Formula, Case, Theory, Remark, p contribution to the site's PAW-sphere spin magnetisation [electrons]
ferroelectric orthorhombic HfO2, "Mg–Sc complex (Mg_Hf–Sc_Hf), charge 0, spin 1/2, about C1 symmetry, nucleus: O with 2 Hf at 2.12 to 2.16 Å and 1 Mg at 2.43 Å, with the most spin", HSE, "a lower, rearranged state exists; the electron may be partly the host's own", 0.650